First-principles data

## bare Ru(0001), bis(2,4-dimethylpentadienyl)ruthenium adsorbed on a full inhibitor layer of bis(dimethylamino)dimethylsilane (bound by SiMe2(NMe2)2 → SiC6H17N2* + ½ H2; 1.9 per nm²), less one molecule per cell,, 1.57 nm² cell
r²SCAN+rVV10 results
shortest distance from the molecule's C to the surface's Ru: 2.10 Å
shortest distance from the molecule's Ru to the surface's Ru: 2.54 Å
height of the precursor's Ru above the undisturbed layer's top heavy atom: -2.5 Å
net Bader charge of the adsorbed molecule: -1.00 e